DFT results

| crystal | case | functional | remark | enthalpy minus the summed enthalpies of the isolated reactants, all at 298 K [kJ mol⁻¹] |
|---|---|---|---|---|
| intermediate structure in the gas-phase conversion of RhCl(PF3) and SiHCl3 into RhH(SiCl3)Cl(PF3) by oxidative addition | multiplicity = 3, bonds present: both old and new | PBE0-D3(BJ)//ωB97X-D3(BJ) | not checked against measurements | -53.4 |
| product complex of the gas-phase abstraction MoH2(EtCp)2 + O → MoH(EtCp)2 + OH | 2S+1 = 3 | r2SCAN-D4//ωB97X-D3(BJ) | not checked against measurements | -383.7 |
| reactant complex of the gas-phase reaction Ru(cyclo[CHCHCHCHN])(EtCp) + Si(NH2)4 → Ru(cyclo[CHCHCHCHN])(NH2) + Si(NH2)3(cyclo[C(CH2CH3)CHCHCHCH]) | singlet; second reactant: a molecular model of an amino group; surface modeled: silicon nitride | PBE0-D3(BJ)//ωB97X-D3(BJ) | not checked against measurements | -28.1 |
| product complex of the gas-phase protolysis Al(CH3CH(CH3)O)(CH3)2 + CH3C(O)OH → Al(CH3C(O)O)(CH3)2 + CH3CH(CH3)OH | singlet spin state | r2SCAN-D4//ωB97X-D3(BJ) | not checked against measurements | -162.1 |
| reactant complex of the gas-phase protolysis Rh(acac)(cod) + (CH3)2NNH2 → Rh(CH3N(CH3)NH)(cod) + Hacac | singlet; Hacac: acetylacetone (enol), acac: acetylacetonate, cod: 1,5-cyclooctadiene | r2SCAN-D4//ωB97X-D3(BJ) | not checked against measurements | -23.0 |
| product complex for the gas-phase ligand-exchange reaction WH(O)F3 + AlH3 → WH2(O)F2 + AlH2F | singlet spin state | ωB97M-V//ωB97X-D3(BJ) (ωB97X-V for some structures) | not checked against measurements | -233.4 |
| the reactant complex of the gas-phase ligand exchange SnCl2 + SiH2I2 → SnClI + SiH2ClI | singlet | r2SCAN-D4//ωB97X-D3(BJ) | not checked against measurements | -31.0 |
| reactant complex of the gas-phase abstraction Ru(cymene)(tmm) + CH3 → Ru(cyclo[C(CH(CH2)(CH3))CHCHC(CH3)CHCH])(tmm) + CH4 | doublet; cymene: p-cymene, tmm: trimethylenemethane | PW6B95-D3(BJ)//ωB97X-D3(BJ) | not checked against measurements | -4.3 |
| reactant complex of the gas-phase ligand exchange Hf(N(CH3)2)4 + Al(CH3)2Cl → Hf(N(CH3)2)3Cl + Al(N(CH3)2)(CH3)2 | singlet spin state | PBE0-D3(BJ)//ωB97X-D3(BJ) | not checked against measurements | -126.9 |
| reactant complex of the gas-phase protolysis Co(Me-amd)2 + N2H4 → Co(Me-amd)(NH2NH) + HMe-amd | quartet; HMe-amd: N,N'-dimethylacetamidine, Me-amd: N,N'-dimethylacetamidinate | ωB97M-V//ωB97X-D3(BJ) | not checked against measurements | -51.9 |
| intermediate of the gas-phase ligand exchange Rh(EtCp)(cod) + Al(CH3)3 → Rh(CH3)(cod) + Al(EtCp)(CH3)2 | singlet, with both the old and the new bonds; cod: 1,5-cyclooctadiene | r2SCAN-D4//ωB97X-D3(BJ) | not checked against measurements | 11.8 |
| an intermediate of the gas-phase ligand exchange WHCl4 + BH3 → WH2Cl3 + BH2Cl | doublet, with both the old and the new bonds, off the path | r2SCAN-D4//ωB97X-D3(BJ) (ωB97X-V for some structures) | not checked against measurements; strong spin-orbit coupling is left out | -92.1 |
| intermediate in the gas-phase ligand-exchange reaction TiF4 + TiCl4 → TiClF3 + TiCl3F | singlet state, old and new bonds both present | ωB97M-V//ωB97X-D3(BJ) | not checked against measurements | -8.4 |
| the reactant complex of the gas-phase oxidative addition CuCp + HI → CuHCpI | singlet | r2SCAN-D4//ωB97X-D3(BJ) | not checked against measurements | -112.2 |
| the reactant complex of the gas-phase protolysis Al(CH3)2Cl + CH3CH(CH3)OH → Al(CH3CH(CH3)O)(CH3)Cl + CH4 | singlet | ωB97M-V//ωB97X-D3(BJ) | not checked against measurements | -104.1 |
| precursor complex for gas-phase protolysis, MoO2I2 + (CH3)2NNH2 → MoO2(CH3N(CH3)NH)I + HI | singlet spin state | PW6B95-D3(BJ)//ωB97X-D3(BJ) | not checked against measurements | -72.0 |
| the reactant complex of the gas-phase protolysis Sc(NH2)Cl2 + NH3 → Sc(NH2)2Cl + HCl | singlet | PBE0-D3(BJ)//ωB97X-D3(BJ) | not checked against measurements | -133.3 |
| product complex for the gas-phase ligand-exchange reaction WO(CH3)3F + Al(CH3)3 → WO(CH3)4 + Al(CH3)2F | singlet spin state | PW6B95-D3(BJ)//ωB97X-D3(BJ) | not checked against measurements | -130.0 |
| the reactant complex of the gas-phase protolysis TaH2Cp2I + HI → TaHCp2I2 + H2 | singlet | PBE0-D3(BJ)//ωB97X-D3(BJ) | not checked against measurements | -35.5 |
| the product complex of the gas-phase ligand exchange Mo(CH2CHCH2)Cp(CO)2 + SiH2Cl2 → MoHCp(CO)2 + SiHCl2CH2CHCH2 | singlet | r2SCAN-D4//ωB97X-D3(BJ) | not checked against measurements | -31.4 |
| the reactant complex of the gas-phase addition Nb((CH3)3CN)(N(CH3)2)3 + BCl3 → Nb(BCl2NC(CH3)3)(N(CH3)2)3Cl | singlet | ωB97M-V//ωB97X-D3(BJ) | not checked against measurements | -184.6 |
| product complex of the gas-phase protolysis Cu(P(CH3)3)Cp + HCl → Cu(P(CH3)3)Cl + CpH | singlet spin state | PW6B95-D3(BJ)//ωB97X-D3(BJ) | not checked against measurements | -81.1 |
| entrance-channel complex of the gas-phase WH2(O)Cl2 + BH3 → WH3(O)Cl + BH2Cl exchange reaction | singlet spin state | ωB97M-V//ωB97X-D3(BJ) | not checked against measurements | -79.9 |
| reactant-side complex (gas-phase protolysis, Ta(CH3O)2(OH)3 + H2O → Ta(CH3O)(OH)4 + CH3OH) | singlet spin state | ωB97M-V//ωB97X-D3(BJ) | not checked against measurements | -43.4 |